## the third transition state in the aqueous cleavage of the Si-O bond of Si(OSiH3)F2-OSiH3 (a cluster model of SiO2) by HF2⁻, 6 further explicit waters, etchant at 1 mol/L, associative path; at this point: H transfer
ωB97M-V/SMD//B3LYP-D4 results
bond order (Wiberg) of the Si–O linkage to the departing fragment: 0.44
partial charge on the central Si from IAO population analysis: 1.95 e
IAO charge q(O) of the leaving atom: -0.90 e

## TS3 (aq.) of Si-O bond hydrolysis in cluster Si(OSiH3)F2-OSiH3 modelling SiO2 by neutral water, 1 further explicit water, in pure water, associative path; at this point: Si-O breaks
ωB97M-V/SMD//B3LYP-D4 results
bond order (Wiberg) of the Si–O linkage to the departing fragment: 0.21
partial charge on the central Si from IAO population analysis: 2.01 e
IAO charge q(O) of the leaving atom: -0.87 e